Calculated properties

compound  space group  case  theory  remark  electron affinity [eV]
Ba2SrS3  P-3m1  (10-10) surface, 15.2 Å film  DFT (LDA)  -  2.64
ZnCa4O5  I4, no. 79  (110)-oriented surface, 10.4 Å slab  r²SCAN+rVV10  -  1.11
SnCu2Cl6  -  2D form  r²SCAN+D3(BJ)-ATM  -  5.02
CsHSe  -  (100) slab, about 10 Å thick, orientation given in the ordered crystal's axes, with thallium in place of the outermost cesium  HISS+SOC  -  2.57
InCl3  -  2D form  DFT-HSE06  -  3.77
VGeO4  I41md  (110) surface, 8.9 Å film  mBEEF  -  5.91
MgBa2O3  C2/c, no. 15  (001)-oriented surface, 12.5 Å slab  DFT-r2SCAN  -  1.09
IrAsTe  Pca2_1, no. 29  (010)-oriented surface, 6.2 Å slab  HISS+SOC  -  4.05
In2PSb  C2  (100) surface, 17.5 Å film  DFT-HSE06  -  3.96
VCsI3  P6_3/mmc, no. 194  (10-10)-oriented surface, 13.8 Å slab  r²SCAN+D3(BJ)-ATM  not the ground state  2.22
KBiTe2  R-3m  (11-20) surface, 6.8 Å film  DFT-PBEsol  -  3.57
Ca2CdAs2  Cmc21  (100) surface, 8.6 Å film  DFT (LDA)  -  3.69
SnGeSeTe  Cc  (010) surface, 12.6 Å film  DFT-HSE06  -  4.03
Ca2GeS4  Fddd  (010) surface, 12.1 Å film  DFT-r2SCAN  -  3.73
In2F3  C2/m  (010) surface, 8.6 Å film  AM05  -  3.80
CrCs2F6  -  (110) slab, approximately 13 Å thick, with H on the outermost F sites  DFT-PBEsol  doubtful: the smearing may have much effect on the result  5.01
Bi2CaO4  C2/m, no. 12  (110)-oriented surface, 13.3 Å slab  r²SCAN+D3(BJ)-ATM  -  3.43
Zn2Cd2KAs3  R-3m, no. 166  (11-20)-oriented surface, 4.2 Å slab  DFT-r2SCAN  -  2.60
low-cristobalite BeF2  -  (001)-oriented surface, 9.9 Å slab  DFT (LDA)  -  3.04
Bi2SbGaTe6  Pm, no. 6  2D form, 2L  rVV10  doubtful  5.10
Cs3K2AuAs2  -  (11-20) film, about 9 Å thick (on the ordered crystal's own axes), with Cu for the outermost Au  DFT-HSE06  doubtful: this k-mesh is coarse for a metal  1.81
ordered Mg0.5Zn0.5Te  Pna2_1, no. 33  (010)-oriented surface, 8.9 Å slab  r²SCAN+D3(BJ)+SOC  -  2.98
ZrRa2O4  I4/mmm, no. 139  (001)-oriented surface, 13.8 Å slab  HISS  -  0.62
Al3InAs2Sb2  P3m1, no. 156  (11-20)-oriented surface, 8.5 Å slab  MS-B86bl  -  3.64